Nb5Ru3 in P4/mmm, Nb_Ru^0 (site 2 of 2), 32-atom cell, Ru-rich by r2SCAN meta-GGA -> defect formation enthalpy ΔHf -0.3 eV
CoPt2Ni2(11-20) in R3m, 9.2 Å film by MACE-MPA-0 (machine-learned potential) -> E_surf 2.1 J/m²
CdAs2 in P41212 by DFT-LDA (remark: doubtful: it includes the strain energy of another functional's geometry) -> formation energy from the elements 0.0 eV/atom [measured: CdAs2 (I4122): formation enthalpy = -4.2 kcal/mol (298 K)]
Zr4Zn3Al in P4/mmm, V_Zn^0 (site 1 of 2), 32-atom cell, from the pure elements by r2SCAN meta-GGA -> defect formation enthalpy ΔHf 2.0 eV
TiPt3S8 in P-3m1 by r²SCAN+D3(BJ) -> calculated width of the largest electronic gap close to EF 0.240 eV, calculated E_gap (HOMO-LUMO) 0.240 eV
Fr3Bi in Fm-3m, Ge_Bi, 1 in 8 by r2SCAN meta-GGA -> substitution energy E_sub 2.5 eV
chalcopyrite AgInS2 in I-42d, Ir substituting for In, 1 in 8 by r²SCAN+rVV10 (remark: doubtful: the moment doesn't fit the electron count, so bands are partly filled on this k-mesh) -> net spin magnetisation per cell 0.880 μ_B, largest local magnetic moment (spin contribution) 0.388 μ_B
Pt5S4 in P21/c by GFN1-xTB (tight binding) -> near-Fermi-level density of states (DOS, window half-width ≈ 0.4 eV) 0.359 states/eV per atom
ordered KNaZn0.5Cd1.5BiSb in Cm by DFT-LDA (remark: doubtful: it includes the strain energy of another functional's geometry) -> formation energy from the elements -0.3 eV/atom
Mg15Co in P-6m2 by DFT-LDA -> near-Fermi-level density of states (DOS, window half-width ≈ 0.4 eV) 0.554 states/eV per atom, spin polarisation near the Fermi level -22.96 %, largest local magnetic moment (spin contribution) 0.783 μ_B
Mg3Sc4Hf in P4/mmm by DFT (PBEsol) -> formation energy from the elements 0.0 eV/atom
CdHgZnS3 in P21, (100) surface, 6.0 Å film by HSE06 hybrid DFT -> calculated energy gap 2.8 eV